Formula & Symmetry & Case & Theory & Remark & Formation energy [eV] \\
\hline
Zr4PdAg & P4/mmm & neutral Pd-on-Ag antisite, 24-atom cell, from the pure elements & MS-B86bl & doubtful: it includes the strain energy of another functional's geometry & -1.0 \\
TaVSi$_2$As$_2$ & P4mm, No. 99 & neutral Ta-on-As antisite defect ($\mathrm{Ta_{As}}$) (next to 4 As, 4 Ta and 1 V), 24-atom host supercell, chemical potentials taken from the elemental phases & MS-PBEl & doubtful: it includes the strain energy of another functional's geometry & 3.1 \\
Na$_2$SrSnCl$_6$ & R3, No. 146 & neutral Sr-on-Na antisite defect ($\mathrm{Sr_{Na}}$) (site 1 of 2), 30-atom host supercell, chemical potentials taken from the elemental phases & HSE06 hybrid DFT & - & -0.8 \\
MgLa$_2$YO & P4/mmm, No. 123 & neutral Y-on-La antisite defect ($\mathrm{Y_{La}}$), 30-atom host supercell, chemical potentials taken from the elemental phases & r²SCAN+SOC & - & 0.0 \\
Hg$_2$Zn$_3$Se$_5$ & Cm, No. 8 & neutral Zn-on-Hg antisite defect ($\mathrm{Zn_{Hg}}$) (site 2 of 2), 30-atom host supercell, chemical potentials taken from the elemental phases & HSE06 hybrid DFT & - & -1.2 \\
SrRh$_6$GeAs$_3$ & P$\bar{6}$m2, No. 187 & neutral Sr self-interstitial ($\mathrm{Sr_{i}}$), 33-atom host supercell, chemical potentials taken from the elemental phases & HSE06 hybrid DFT & doubtful: it includes the strain energy of another functional's geometry & 6.7 \\
HfNi$_2$ZnAl$_4$ & I4/mmm, No. 139 & neutral Hf-on-Zn antisite defect ($\mathrm{Hf_{Zn}}$), 32-atom host supercell, chemical potentials taken from the elemental phases & r2SCAN meta-GGA & - & 0.4 \\
Ti$_2$AgAl$_3$ & P3m1, No. 156 & neutral Al-on-Ag antisite defect ($\mathrm{Al_{Ag}}$), 24-atom host supercell, chemical potentials taken from the elemental phases & r2SCAN meta-GGA & - & 0.3 \\
Ba$_2$ScP$_2$ & C2/c, No. 15 & neutral N at an interstitial site ($\mathrm{N_{i}}$), 30-atom host supercell, chemical potentials taken from the elemental phases & HSE06 hybrid DFT & doubtful: it includes the strain energy of another functional's geometry & -1.0 \\
Zr4Ru7Ge6 & Im-3m & neutral Zr vacancy, 34-atom cell, from the pure elements & r2SCAN meta-GGA & - & 4.6 \\
Zr4TiC5 & R-3m & neutral Ti-on-Zr antisite (site 1 of 2), 30-atom cell, from the pure elements & HSE06 hybrid DFT & doubtful: it includes the strain energy of another functional's geometry & 0.5 \\
Ga8Te3Se5 & Pm & neutral Te interstitial, 32-atom cell, from the pure elements & rev-vdW-DF2 & doubtful: it includes the strain energy of another functional's geometry & 2.0 \\